First-principles data

At the r²SCAN level, YTiO$_{3}$F [#12] shows a magnetic moment per atom of 0.00 Bohr magnetons per atom.

At the OFR2 level, HfZnAl [#74] shows a magnetic moment per atom of 0.00 Bohr magnetons per atom.

According to HSE06 with spin-orbit coupling, olivine-type CaYGaO$_{4}$ has a HSE06 direct–fundamental gap difference including SOC of 0.00 eV and a HSE06 energy gap without minus with spin-orbit interaction of 0.02 eV.

According to r²SCAN+U, CuV$_{6}$O$_{15}$ [#1] has a V/N of 11.9 Å3/atom.